compound & system & theory & remark & E_TS(covered) − E_TS(clean), both relative to the gas phase [eV] \\
\hline
reaction Ir(CH2CHCHCH2)(Cp)* → Ir(CH2CHCHCH2)* + (Cp)* on Ir(211) precovered with 7.7 O per nm² & simulation cell of 1.82 nm² in the surface plane & RPBE//rev-vdW-DF2 & the barrier may be too high, as the path starts above the reactants' lowest state; the clean surface was searched harder than the layer; DFT didn't follow the whole path; the clean surface's value is doubtful & 5.10 \\
*RuOF4 → *RuF4 + *O on Ru(0001) predosed with boron to 23.6 atoms nm⁻² & simulation cell of 1.02 nm² in the surface plane & optB88-vdW//rev-vdW-DF2 & the same calculation in rev-vdW-DF2 missed its lab check on clean surfaces' barriers; the layer has a lower arrangement that the search missed; the surface itself rearranges; the layer rearranges into a higher form than its reference, and a lower one may exist; the search may have missed a lower arrangement of the layer; it binds differently on the clean surface; further bonds break past the saddle & -0.03 \\
bond-breaking step MoBr4* → MoBr3* + bromine adatom on molybdenum (110) with a preadsorbed NH density of 10.7 nm⁻² & simulation cell of 1.12 nm² in the surface plane & rev-vdW-DF2 & this method missed its lab check on clean surfaces' barriers; the clean surface's value is doubtful & 3.22 \\
the reaction CH3CH2OH* → CH3CHOH* + H* on Rh(111) precovered with 1.9 acac per nm² & 1.57 nm² cell, acac: acetylacetonate & r2SCAN+rVV10//rev-vdW-DF2 & the same calculation in rev-vdW-DF2 missed its lab check on clean surfaces' barriers; the slab's lower magnetic state isn't used; the clean surface's cell may differ in width & 0.00 \\
Cl loss from adsorbed SiH2Cl2 to give SiH2Cl* and Cl* on the Ni/Si termination of NiSi(111) after preadsorption of 2.6 PF3/nm² & simulation cell of 1.16 nm² in the surface plane & r2SCAN+rVV10//rev-vdW-DF2 & the same calculation in rev-vdW-DF2 missed its lab check on clean surfaces' barriers; the saddle is mainly another motion than the bond's breaking; the clean surface's value is doubtful & 0.29 \\
reaction Ti(C6H6)2* → Ti(C6H6)* + C6H6* on Si-terminated C54-TiSi2(111) precovered with 5.5 I per nm² & simulation cell of 1.82 nm² in the surface plane & r2SCAN+rVV10//rev-vdW-DF2 & the same calculation in rev-vdW-DF2 missed its lab check on clean surfaces' barriers; DFT didn't follow the whole path; it binds differently on the clean surface; the clean surface's value is doubtful & -0.71 \\